gas-phase dissociation WOCl4(SMe2) → WOCl3(SMe2) + Cl by ωB97M-V//ωB97X-D3(BJ) (remark: not checked against measurements) => bond dissociation energy at 0 K 2.24 eV
dissociation of TiFCl2 into TiCl2 and F in the gas phase by ωB97M-V//ωB97X-D3(BJ) (remark: not checked against measurements) => bond dissociation energy at 0 K 5.98 eV
gas-phase dissociation SbMe2(NHMe) → SbMe2 + NHMe by r2SCAN-D4//ωB97X-D3(BJ) (remark: not checked against measurements) => bond dissociation energy at 0 K 2.26 eV
dissociation of TaO(NH2)3 into Ta(NH2)3 and O in the gas phase by B2GP-PLYP-D3(BJ)//ωB97X-D3(BJ) (remark: not checked against measurements) => bond dissociation energy at 0 K 8.52 eV
gas-phase dissociation InMe3(NMe3) → InMe2(NMe3) + CH3 by B2GP-PLYP-D3(BJ)//ωB97X-D3(BJ) (remark: not checked against measurements) => bond dissociation energy at 0 K 2.80 eV
gas-phase dissociation ScH(NHMe)2 → ScH(NHMe) + NHMe by B2GP-PLYP-D3(BJ)//ωB97X-D3(BJ) (remark: not checked against measurements) => bond dissociation energy at 0 K 4.13 eV
gas-phase dissociation P(NMe2)2 → P(NMe2) + NMe2 by r2SCAN-D4//ωB97X-D3(BJ) (remark: not checked against measurements) => bond dissociation energy at 0 K 2.63 eV
the gas-phase dissociation TiCl3(OAc) → TiCl2(OAc) + Cl by r2SCAN-D4//ωB97X-D3(BJ) (remark: not checked against measurements) => bond dissociation energy at 0 K 3.65 eV
gas-phase dissociation ZnHEt → ZnEt + H by CCSD(T)//ωB97X-D3(BJ) (remark: not checked against measurements) => bond dissociation energy at 0 K 3.34 eV
the gas-phase dissociation CF3CH=CF2 → CF2CHCF2 + F, parent molecule: 1,1,3,3,3-pentafluoropropene by r2SCAN-D4//ωB97X-D3(BJ) (remark: not checked against measurements) => bond dissociation energy at 0 K 4.79 eV
gas-phase dissociation SiMe3(NC4H8) → SiMe3 + NC4H8, ligand: pyrrolidino by r2SCAN-D4//ωB97X-D3(BJ) (remark: not checked against measurements) => bond dissociation energy at 0 K 3.67 eV
dissociation of CCl2BrI into CCl2Br and I in the gas phase by ωB97M-V//ωB97X-D3(BJ) (remark: not checked against measurements) => bond dissociation energy at 0 K 1.57 eV
the gas-phase dissociation VO2 → VO + O by CCSD(T)//ωB97X-D3(BJ) (remark: not checked against measurements; some of this molecule's thresholds have a large triples correction) => bond dissociation energy at 0 K 5.73 eV
gas-phase dissociation GaH2(NMe2) → GaH2 + NMe2 by CCSD(T)//ωB97X-D3(BJ) (remark: not checked against measurements) => bond dissociation energy at 0 K 3.57 eV
dissociation of C2F5 into CF3CF and F in the gas phase, parent molecule: pentafluoroethyl radical by CCSD(T)//ωB97X-D3(BJ) (remark: not checked against measurements) => bond dissociation energy at 0 K 4.69 eV
gas-phase dissociation Rh(hfac)(C2H4)2 → Rh(C2H4)2 + hfac, hfac: hexafluoroacetylacetonato by PBE0-D3(BJ)//ωB97X-D3(BJ) (remark: not checked against measurements) => bond dissociation energy at 0 K 4.01 eV